Calculated properties

1. (001) Au3La2Pd2 surface in C2/m, 13.4 Å slab: r2SCAN+SOC electron work function 4.41 eV
2. (110) CuTa5 surface in C2/m, 9.6 Å slab: PBEsol electron work function 3.88 eV
3. YPdBC in P4/nmm, (100) surface, 11.1 Å film: r2SCAN electron work function 3.60 eV
4. (11-20) CaGa2Ru surface in R-3m, 4.2 Å slab: PBEsol electron work function 3.02 eV
5. (100) LaMn2NSi surface in Cmcm, 5.7 Å slab: N12 (remark: not the ground state) electron work function 3.36 eV
6. (110) Al2NiRh surface in Fm-3m, 12.4 Å slab: HSE06 electron work function 4.92 eV
7. PbMn2O6 in P-31m, (11-20) surface, 7.4 Å film: PBEsol (remark: not the ground state) electron work function 6.03 eV
8. (100) MgPt2SnSr surface in I-4m2, 8.7 Å slab: r2SCAN electron work function 3.60 eV
9. Mg2Tl in P-62m, (10-10) surface, 14.1 Å film: r2SCAN (remark: doubtful) electron work function 3.88 eV
10. Sr3ZnIn in Cmcm, (001) surface, 8.5 Å film: HSE06 electron work function 2.95 eV
11. WRu3CoSi5 in P4mm, (110) surface, 6.2 Å film: PBEsol (remark: doubtful: the k-mesh, or the interpolation on it, may be too coarse) electron work function 4.92 eV
12. ZrPdSi in P-62m, (10-10) surface, 5.7 Å film: PBEsol electron work function 3.43 eV